DFT results

TiNi2Sn [No. 225] / HISS / N(E) within ~0.4 eV of E_F 0.355 states/eV per atom
Ba2Pt3Ga [No. 25], Ge incorporated on the Ga sublattice (Ge_{Ga}), on 1 of 4 sublattice sites / DFT-HSE06 / N(E) within ~0.4 eV of E_F 0.359 states/eV per atom
ZrInSn2 [P4/mmm] / DFT-PBEsol (remark: without LO-TO splitting) / highest Γ-point phonon frequency 164 cm^-1
NaFeAlH6 [No. 149], neutral F interstitial (F_{i}), calculated in a cell of 72 atoms / DFT-r2SCAN / total spin moment per cell 1 μB
YZr2Ga [No. 63], (110) facet, thickness t = 8.3 Å / HSE12s / electron work function 3.1 eV
Fe4Pt3Ni2 [C2/m] / DFT-PBEsol / volume per atom 13 Å³ per atom
ZnSe [No. 59], (100) facet, thickness t = 4.0 Å / DFT-PBEsol / conduction band minimum below the vacuum level 3.5 eV; vs expt.: ZnSe (cubic, F-43m): electron affinity 4.09 eV
Ga3AlP3As [No. 6] / evGW0@r2SCAN / calculated E_g 2.2 eV
Ba3Pt7Sn2 [C2/m], neutral Ba-on-Pt antisite (6-fold site), 36-atom cell / r2SCAN+SOC / N(E) within ~0.4 eV of E_F 0.418 states/eV per atom
Cu2CdGeSTe3 [No. 8], (010) facet, thickness t = 8.4 Å / DFT-HSE06 / conduction band minimum below the vacuum level 4.0 eV
SrMg2O3 [No. 71], (010) facet, thickness t = 6.2 Å / DFT-HSE06 / conduction band minimum below the vacuum level 1.5 eV
CdHg6Te7 [P1], neutral Hg interstitial, 28-atom cell / PBE0 / calculated widest gap in the density of states around E_F 0.798 eV / calculated highest occupied to lowest unoccupied eigenvalue gap 0.798 eV
Y2ZnIn [P4/mmm], (110) surface, 7.6 Å film / DFT-r2SCAN / N(E) within ~0.2 eV of E_F 0.784 states/eV per atom
V4ZnC2S [No. 187], neutral Zn-site vacancy (v_{Zn}), calculated in a cell of 32 atoms / DFT (LDA) / N(E) within ~0.4 eV of E_F 0.688 states/eV per atom
RhCu4Zn5 [No. 123] / MACE-MPA-0 (machine-learned potential) / lowest zone-centre optic mode frequency (negative when imaginary) 63.37 cm^-1
AlP3, (10-11) surface slab, roughly 10 Å in thickness, outermost Al sites occupied by Ga / DFT-PBEsol / electron work function 4.6 eV
TiTaNbC3 [No. 156] / DFT-PBEsol / N(E) within ~0.4 eV of E_F 0.318 states/eV per atom
In2Ga2Al3Sb7 [No. 1], As incorporated on the Sb sublattice (As_{Sb}) (site 3 of 7), on 1 of 14 sublattice sites / DFT (LDA) (remark: doubtful: it includes the strain energy of another functional's geometry) / ΔE_sub -0.2 eV
Sc5MnCu4 [No. 123], (110) facet, thickness t = 4.5 Å / DFT-PBEsol / electron work function 3.5 eV
BaCaZn [No. 123], (110) facet, thickness t = 5.5 Å / DFT-r2SCAN (remark: doubtful) / N(E) within ~0.2 eV of E_F 1.059 states/eV per atom
LaHCl2 [No. 63] / HSE06+D3 / calculated E_g 5.8 eV
Ca3YIn12 [P4/mmm], neutral In vacancy (site 2 of 5), 32-atom cell, from the pure elements / PET-OMAD-S (machine-learned potential) / ΔE_f 1.1 eV
Y4RuCu3, (110) surface slab, roughly 7 Å in thickness, outermost Cu sites occupied by Zn / EV93 (remark: doubtful) / N(E) within ~0.2 eV of E_F 0.992 states/eV per atom
YPt2Zn [No. 123], neutral Pt on the Zn site (Pt_{Zn}), 32-site supercell, all Δμ = 0 relative to the elemental phases / DFT-HSE06 (remark: doubtful: it includes the strain energy of another functional's geometry) / ΔE_f 0.1 eV